Computed values

When Te vacancy in Ag2SiTe3 in Cc (site 4a at 0.39 0.42 0.11) is calculated with DD-RSH-CAM, the transition level above valence band (0/-1) is 1.09 eV and the transition level below conduction band (0/-1) is 0.17 eV. When a F dopant on an O site in LiCl·H2O in Cmcm is calculated with r2SCAN with HSE06 band edges, the transition level above valence band (+1/-1) is 3.24 eV and the transition level below conduction band (+1/-1) is 3.70 eV.